Calculated properties

Calculations on an O atom (bonded to 4 In; to 3 In without the defect; 2.20 Å from the defect) at an O vacancy holding one H (charge +1; as H on metal; the missing O was bonded to 4 In; nearest metals In at 2.2 Å, In at 2.3 Å, In at 2.5 Å, In at 2.7 Å and Zn at 2.9 Å) in a-In-Zn-O (cation ratio In:Zn = 5:1) with r2SCAN (remark: not checked against measurements; a learned potential made the glass; without the cell's charged background, about 0.2 eV higher per unit of positive charge; with the core hole its sign may differ) yield an O 1s XPS binding energy shift (initial-state approximation) referenced to the mean of all O sites in the defect-free film of 0.33 eV and an initial-state oxygen 1s core-electron binding energy minus that of the same atom without the defect of 0.25 eV.
With HSE06 on r2SCAN geometries, we obtain for an O atom (bonded to 4 In; to 3 In without the defect; 3.65 Å from the defect) at interstitial H (charge -1; as a hydroxyl; nearest metals Ga at 2.5 Å, In at 2.6 Å, In at 2.9 Å, Ga at 3.0 Å and In at 3.1 Å) in a-In-Ga-O (cation ratio In:Ga = 3:1) (remark: such values missed their lab check; a learned potential made the glass; metals trap two of the electrons, and in HSE06 such forms are almost never as stable as charge +1) a C_Q(¹⁷O) of 4.48 MHz.
Calculations on N₂O on Si(111) whose top Si atoms each carry one CH₃ (coverage 0.87 per nm², intact) with r2SCAN+rVV10 (remark: at best metastable, as a reacted form is lower in r2SCAN+rVV10) yield a surface preparation energy (distortion to the adsorption geometry) of 0.00 eV, an E(adsorbate in adsorbed geometry) − E(relaxed free adsorbate) of 0.00 eV, an interaction energy of the strained adsorbate and surface in the distortion/interaction analysis of -0.16 eV, a change in nonlocal dispersion energy on adsorption of -0.10 eV, a ΔZPE of adsorption of 0.01 eV and a largest harmonic wavenumber of the adsorbed species of 2338 cm⁻¹.
Calculations on the gas-phase reaction CH3NHCCH → CH3NCCH + H with r2SCAN-D4//PBE0-D3(BJ) (remark: not checked against measurements) yield a ΔH_rxn at 298 K of 314.0 kJ mol⁻¹.
With PBEsol with a finer k-mesh on r2SCAN+rVV10 geometries, we obtain for a polar Pca2_1 HfO₂(001) slab between the (0001) faces of two ruthenium electrodes shorted together (8 cation planes thick, hcp Ru strained to fit the film, abrupt single-domain model, polarization counted from cubic fluorite) (remark: the same calculation in HSE06 missed its lab check; the electrode is strained by up to 6.4%) an electron barrier Φe at the interface with negative bound polarization charge of 2.18 eV, an n-type SBH (polarization into the interface) of 2.38 eV, a depth of the valence-band maximum below the electrode Fermi level (P away from the interface) of 2.23 eV and a Schottky barrier for holes ΦBp (P toward the contact) of 2.03 eV.
Calculations on the [Zr(OH)(H₂O)₆]³⁺ complex in water (pentagonal bipyramidal, singlet) with ωB97M-V/SMD//B3LYP-D4 with no outer waters yield an IAO charge on Zr of 1.85 e, an average intrinsic atomic orbital (IAO) charge per coordinated water molecule of 0.23 e, a partial charge on the hydroxide ligand from intrinsic atomic orbital analysis of -0.25 e and an IAO partial charge of the most positively charged hydrogen atom of 0.454 e.
With DD-r2SCAN, we obtain for the Va_O–Va_Si center in alpha-quartz SiO₂ (net spin 0 μB at charge +2 and 1 μB at charge +1, in a metastable form at charge +1) (remark: one charge is never the lowest (negative U); such values missed their lab check) a vertical emission energy for radiative capture of an electron by the defect in charge state +2 of 2.56 eV, an E_opt (vertical), electron photoionization to the conduction band from charge +1 of 7.73 eV, a classical (Franck-Condon) emission energy for radiative hole capture at charge +1 of 2.85 eV and an E_abs for hole photoemission to the valence band from q = +2 (vertical) of 8.02 eV.
With PBE0-D3(BJ) on r2SCAN+rVV10 geometries, we obtain for one HF molecule in hydrogenated amorphous silicon carbonitride (a-SiCN:H, 21 at.% H, Si₄₆N₃₂C₂₆H₂₈ cell) (at one cell's bottleneck, centred 1.75 Å from the nearest atom of the undisturbed glass, closest contact F to H 1.82 Å) (remark: not checked against measurements; the glass is a bond-switching model; for the intact gas, which may also react with the glass; the gas reacts beyond the saddle; one of the path's saddles is unconfirmed, so the barrier may be too low) an activation energy for permeation, from the gas phase to the top of the easiest path through the glass of 0.39 eV and a percolation barrier for diffusion through the glass, measured from the deepest site of 1.10 eV.
With HSE06, we obtain for C_O in ZnO (in its lowest form at each charge) (remark: not checked against measurements) an Ω_rel at q = 0 of 3.2 Å³, a slope of the defect formation energy versus biaxial strain in the (001) plane (tensile positive) for charge state 0 of -34 meV/%, a strain sensitivity of the defect formation energy under [100] uniaxial tensile stress, signed minimum over orientations (q = 0) of -23 meV/% and a dE_f/dε for uniaxial stress ∥ [100] (ε > 0 in tension, q = 0, max. over orientations) of 17 meV/%.
Calculations on gaseous TiCp(OH)3⁻ (doublet, anion of: (cyclopentadienyl)trihydroxotitanium) with ωB97X-D3(BJ) yield a minimum Hirshfeld Nα − Nβ for one hydroxo ligand of 0.00 and a highest Hirshfeld spin population of any OH ligand of 0.04.
With r2SCAN on HSE06 geometries, we obtain for the B_Si–Va_N center in β-Si₃N₄ (charge +1, spin 1/2, on the N site with 3 Si at a mean 1.73 Å, about Cs symmetry, nucleus: N with 3 Si at 1.69 to 1.75 Å, 1.69 Å from the atom with the most spin) (remark: this charge is never the stable one; in a test radical the isotropic part was over 25% off the all-electron value) an a_iso(¹⁴N) of 23.5 MHz and a dipolar hyperfine coupling T of ¹⁴N (A∥ = A_iso + 2T) of 4.29 MHz.
Calculations on SiH₃Cl* dissociation to SiH₂Cl* + H* over Si-precovered, Si-terminated CoSi₂(111) (16.1 adatoms/nm²) (1.12 nm² cell) with optB88-vdW//rev-vdW-DF2 (remark: the same calculation in rev-vdW-DF2 missed its lab check on clean surfaces' barriers; DFT didn't follow the whole path) yield an activation energy from the adsorbed reactant of 0.66 eV, a reverse barrier referenced to the products adsorbed separately of 1.50 eV and an apparent activation energy relative to the gas-phase reactant of 0.32 eV.
Calculations on V_O defect in amorphous In-Ga-Zn oxide, In/Ga/Zn = 1/1/4 (mean over samples, Fermi level at the conduction band minimum, against ½O2) with HSE06 (remark: a learned potential made the glass; not checked against measurements) yield a formation energy of the most favorable site in the +2 charge state of 2.22 eV and a formation energy of the most favorable site in the 0 charge state of 2.51 eV.
With r2SCAN+rVV10, we obtain for Ti(OiPr)4 adsorbed on bare rutile SnO2(110) (coverage 0.58 per nm², intact) a Bader charge on the adsorbate (net, positive for electron loss) of 0.21 e and an E_vac(after adsorption) − E_vac(before adsorption) of -1.64 eV.
With binary-encounter-Bethe (BEB) theory on Hartree-Fock orbitals with an ωB97M-V threshold, we obtain for gaseous CuCl(PH3) (name: chloro(phosphine)copper) (remark: not checked against measurements; Hartree-Fock's electronic state may differ from DFT's) a total electron-impact ionization cross section at 70 eV of 10.4 Å², a total electron-impact ionization cross section at 100 eV of 10.3 Å², a total electron-impact ionization cross section at 200 eV of 8.65 Å², a total electron-impact ionization cross section at 500 eV of 5.47 Å² and a total electron-impact ionization cross section at 1000 eV of 3.45 Å².
Calculations on the reaction CHNH* → CNH* + H* on Co/Si-terminated CoSi(100) with rev-vdW-DF2 (remark: not checked against measurements) yield a reaction energy with each species adsorbed separately of 0.29 eV.
Calculations on c-C5(ads) → CCCCC(ads) on Mo(321) (ring-C5: a ring of bare carbon atoms) with harmonic transition-state theory on r2SCAN+rVV10//rev-vdW-DF2 (remark: the same calculation in rev-vdW-DF2 missed its lab check on barriers) yield a lg(k_fwd/s⁻¹) at 200 °C of 9.7, a lg(k_fwd/s⁻¹) at 300 °C of 10.3, a lg(k_fwd/s⁻¹) at 400 °C of 10.8 and a log10 kr (s⁻¹) for the reverse reaction at 300 °C of -8.1.
Calculations on Rh(CH₂CHCH₂)* on Rh(111) with rev-vdW-DF2 (remark: this method missed its lab check) yield a reaction energy of formation from solid rhodium, gaseous CH₄ and gaseous H₂ of 3.08 eV.
Calculations on the gas-phase conversion of RhF₆ to RhF₅I via protonolysis by HI with release of HF with ωB97M-V//ωB97X-D3(BJ) (remark: this method missed its lab check on activation energies) yield a transition-state enthalpy at 298 K (relative to the separated reactants, quartet path, step 2 of 2) of -165.2 kJ/mol.
With ωB97M-V/C-PCM//B3LYP-D4, we obtain for the aqueous cleavage of the Si-N bond of Si(CH3)2(NH2)-NHSiH3 (a cluster model of SiCN) by F⁻ (3 further explicit waters, etchant at 1 mol/L, associative path) (remark: this method missed its lab check) a Gibbs free energy of the reactant complex relative to the separated reactants at 25 °C of 31.1 kJ mol⁻¹, a ΔG of TS1 for Si-F bond formation at 25 °C with respect to the separate reactants of 90.5 kJ mol⁻¹, a Gibbs free energy of the intermediate (adduct) relative to the separated reactants at 25 °C of 81.8 kJ mol⁻¹, a ΔG(separated reactants → TS2) for Si–N bond cleavage with transfer of hydrogen at 25 °C of 98.8 kJ mol⁻¹ and a G_rel of the product complex (25 °C, reference: infinitely separated reactants) of 58.0 kJ mol⁻¹.
Calculations on the RuF₄(OH)₂²⁻ ion in water solution (octahedral, triplet) with B3LYP-D4/C-PCM with no outer waters yield an internuclear distance between the most positively charged H and the O bonded to it of 0.972 Å, a zero-point vibrational energy of 89.5 kJ mol⁻¹ and a ligancy of Ru of 6.
Calculations on F⁻ formation via the gas-phase ion-pair process BaF + e → F⁻ + Ba⁺ + e with r2SCAN-D4//ωB97X-D3(BJ) (remark: not checked against measurements) yield a thermodynamic threshold (T = 0 K) of 7.99 eV.
Calculations on the bond scission step Si(CH₃)₂(OC(CH₃)(CHC(CH₃)(O)))(ad) → Si(CH₃)(OC(CH₃)(CHC(CH₃)(O)))(ad) + CH₃(ad) at the (111) face of Ir with harmonic transition-state theory on optB88-vdW//rev-vdW-DF2 (remark: the same calculation in rev-vdW-DF2 missed its lab check on barriers) yield a lg(k_fwd/s⁻¹) at 200 °C of 7.9, a lg(k_fwd/s⁻¹) at 300 °C of 8.6, a lg(k_fwd/s⁻¹) at 400 °C of 9.1 and a 300 °C reverse rate constant per site at unit coverages, log10(k/s⁻¹) of 5.2.
Calculations on the gas-phase reaction WCl5 + HOSiH2OSiH2OH → W(OSiH2OSiH2OH)Cl4 + HCl (path: proton relay through the neighboring OH; second reactant: a molecular model of a pair of neighbouring silanols; surface modeled: silica) with transition-state theory with Eckart tunneling on PW6B95-D3(BJ)//ωB97X-D3(BJ) (remark: not checked against measurements; the direct proton transfer may be lower; overstated, as the saddle lies below the reactants; strong spin-orbit coupling is left out) yield a log₁₀ of the rate coefficient in cm³ molecule⁻¹ s⁻¹ at 100 °C in the high-pressure limit of -12.3, a log₁₀ of the rate coefficient in cm³ molecule⁻¹ s⁻¹ at 200 °C in the high-pressure limit of -13.3, a log₁₀ of the rate coefficient in cm³ molecule⁻¹ s⁻¹ at 300 °C in the high-pressure limit of -13.8 and a log₁₀ of the rate coefficient in cm³ molecule⁻¹ s⁻¹ at 400 °C in the high-pressure limit of -14.2.
With transition-state theory on r2SCAN+rVV10, we obtain for the reaction HfCp(NMe2)3 → Hf(C5H5)(NMe2)2* + NMe2* (HfCp(NMe2)3 = (cyclopentadienyl)tris(dimethylamido)hafnium) at a full inhibitor layer of iodoethane (bound by EtI → C2H4* + I* + ½ H2; 2.7 per nm²) on clean W(110) (1.48 nm² cell, gas at 10 Pa) (remark: not checked against measurements; the inhibitors move aside, over an unknown barrier; with estimated vibrations) a lg(A/s⁻¹) for the forward reaction of the adsorbed reactant, T = 250 °C of 8.2 and a log10 of the forward rate constant from the adsorbed state (s⁻¹) at 250 °C of -12.3.
Calculations on gaseous MoS3 (name: molybdenum trisulfide) with ωB97X-D3(BJ) yield a ZPE of 0.144 eV.
With CCSD(T) with measured sublimation enthalpies, we obtain for the reaction Ru(cymene)(chd)(g) + 21 H2(g) → Ru(s) + 16 CH4(g) (chd: 1,3-cyclohexadiene, cymene: p-cymene) an enthalpy of reaction at 298 K of -13.83 eV.
Calculations on gaseous CoCl2(NMe3)⁺ (quintet, in loosely held pieces, cation of: dichloro(trimethylamine)cobalt) with PBE0-D3(BJ)//ωB97X-D3(BJ) (remark: the triplet is spin-contaminated, so the true gap may differ much; a ground state's spin is unsure) yield an E(triplet) − E(quintet) of 0.33 eV.
Calculations on an In atom (with a share of the trapped electrons; neighbours O at 2.05, 2.10, 2.17 and 2.28 Å; nearest metal In at 2.76 Å; 2.39 Å from the defect) at an O vacancy holding one H (charge -1; as H on metal; the missing O was bonded to 1 In and 2 Zn; nearest metals Zn at 1.9 Å, Zn at 2.2 Å, In at 2.4 Å, In at 2.8 Å and Zn at 3.1 Å) in amorphous In-Ga-Zn-O (In:Ga:Zn = 2:1:3) with HSE06 on r2SCAN geometries (remark: such values missed their lab check, which had only other elements; a learned potential made the glass; it may ionize in a larger cell; metals trap two of the electrons, and in HSE06 such forms are almost never as stable as charge +1) yield a ¹¹⁵In NQCC (C_Q) of 322 MHz and a quadrupolar asymmetry of 0.55.
Calculations on the reaction Ni(tmeda)Cl2(g) + 3 SiH2Cl2(g) → NiSi2(s) + tmeda(g) + SiCl2(g) + 6 HCl(g) (tmeda: tetramethylethylenediamine) with RPBE//rev-vdW-DF2 (remark: this method missed its lab check, putting depositions too far uphill) yield an electronic energy of reaction of 3.55 eV, a reaction free energy at 200 °C with each gas at 1 bar of 0.66 eV, a reaction free energy at 300 °C with each gas at 1 bar of 0.11 eV and a reaction free energy at 400 °C with each gas at 1 bar of -0.45 eV.
With PBE0-D3(BJ) on r2SCAN+rVV10 geometries, we obtain for the reaction Y-O + H2O → Y-OH + H-O of one molecule with one Y-O bond in non-crystalline Y₂O₃ (at one 2.18 Å bond picked as typical, with the attacked Y bonded to 6 O, and the leaving O to 5 Y at angles of 85°, 103°, 118° and 150° to the bond) (remark: a learned potential made the glass) a theoretical gamma-point energy gap of the simulation cell before exposure to the molecule of 6.05 eV.
With HSE06, we obtain for Alᵢ in HfZrO₄ [P2₁, monoclinic] (an ordered alloy) (remark: a lower state may be missing; a charge may not be stable; the host's gap may be too narrow; this method missed its lab check) an E(+3/+2) - E_VBM of 4.50 eV, an E_CBM - E(+3/+2) of 1.25 eV, an E(+2/+1) - E_VBM of 4.65 eV, an E_CBM - E(+2/+1) of 1.10 eV, an E(+1/0) - E_VBM of 4.82 eV and an E_CBM - E(+1/0) of 0.93 eV.